compound, space group, system, method, remark, result
trigonal magnesium lanthanum nickel phosphide MgLaNi2P2, No. 164, -1.5% biaxial strain in the (11-20) plane, DFT (r2SCAN), -, calculated bandgap 0.00 eV
CdGaAsSe, R3m, on the lattice of CdInAsSe, r2SCAN+rVV10, doubtful: the gap is so narrow that the bands may be crossed or inverted, calculated lowest direct band-gap energy E_dir 0.036 eV